Computed values

CaEu(OH)<sub>2</sub>Cl<sub>2</sub> (P3m1, #156)
functional: DFT-r2SCAN
electron band mass: 0.43 m_e

LiZnNiF<sub>6</sub> (P4<sub>2</sub>nm, #102)
functional: r2SCAN+U
electron band mass: 2.90 m_e

C<sub>11</sub>H<sub>14</sub>O<sub>4</sub> (P2<sub>1</sub>, #4)
functional: r2SCAN+rVV10
electron band mass: 7.80 m_e

Sn2SeCl2 (R-3m)
functional: r2SCAN+rVV10
electron band mass: 0.33 m_e

magnetoplumbite-type LaFe<sub>12</sub>O<sub>19</sub>
functional: r2SCAN+U
electron band mass: 2.20 m_e

C2H2Cs2N10 (P212121)
functional: r2SCAN+rVV10
electron band mass: 6.50 m_e

BaLaCuO<sub>2</sub>(BO<sub>3</sub>) (P4bm, #100)
functional: DFT-r2SCAN
electron band mass: 0.99 m_e

Y4CrOS6 (Pmn21)
functional: DFT-r2SCAN
electron band mass: 4.50 m_e

Tl<sub>2</sub>Np<sub>3</sub>SnS<sub>8</sub> (R3m, #160)
functional: r2SCAN+rVV10
electron band mass: 25.00 m_e

SrMgAsH (P4/nmm, #129)
functional: DFT-r2SCAN
electron band mass: 0.39 m_e

Cs<sub>2</sub>RbSb<sub>2</sub>Br<sub>9</sub> (P-3m1, #164)
functional: r2SCAN+rVV10
electron band mass: 0.42 m_e

Sr2Y4Cu2Fe2O13 (C2/c)
functional: r2SCAN+U
electron band mass: 2.20 m_e

Rb2NaAmCl6 (C2/m)
functional: r2SCAN+rVV10
electron band mass: 27.00 m_e

C<sub>12</sub>H<sub>14</sub>Cl<sub>2</sub>N<sub>2</sub>O<sub>2</sub> (C2/c, #15)
functional: r2SCAN+rVV10
electron band mass: 2.70 m_e

NaZnSiO3(OH) (P212121)
functional: DFT-r2SCAN
electron band mass: 0.46 m_e

K<sub>3</sub>LaNd<sub>2</sub>Te<sub>6</sub> (C2/m, #12)
functional: r2SCAN+rVV10
electron band mass: 0.52 m_e

K3Na3ZnF8 (R-3m)
functional: DFT-r2SCAN
electron band mass: 0.59 m_e

CsBS<sub>2</sub> (R-3c, #167)
functional: r2SCAN+rVV10
electron band mass: 2.50 m_e

SrPtGeO<sub>5</sub> (C2/c, #15)
functional: DFT-r2SCAN
electron band mass: 0.87 m_e

K4Li2TiGe4O13 (P4nc)
functional: DFT-r2SCAN
electron band mass: 0.76 m_e

C28H34 (P-1)
functional: r2SCAN+rVV10
electron band mass: 7.10 m_e

Th<sub>2</sub>TaNbN<sub>6</sub> (P2<sub>1</sub>/c, #14)
functional: DFT-r2SCAN
electron band mass: 0.37 m_e

AgNi(SO4)F (P-1)
functional: r2SCAN+U
electron band mass: 22.00 m_e

RbIn<sub>5</sub>S<sub>8</sub> (C2/m, #12)
functional: DFT-r2SCAN
electron band mass: 0.21 m_e